Simulation summary

The reaction Ga(OCH3)2* + F* → Ga vacancy + GaF(OCH3)2(g) at a top Ga atom (originally bonded to 6 F) on GaF3(01-12) surface at a six-coordinate site (lateral cell area of 2.01 nm²) was studied in HSE06-D3(BJ)//r2SCAN+rVV10 (remark: not checked against measurements; a state may be metastable), where its desorption energy of the etch product equals 4.83 eV.
Within HSE06-D3(BJ)//r2SCAN+rVV10, the reaction Al(NH3)2* + 3 F* → Al vacancy + AlF3(NH3)2(g) at a top Al atom (originally bonded to 5 F) on α-AlF3(11-20) (1.39 nm² cell) (remark: not checked against measurements; a state may be metastable) is found to have a desorption energy of the etch product of 4.72 eV.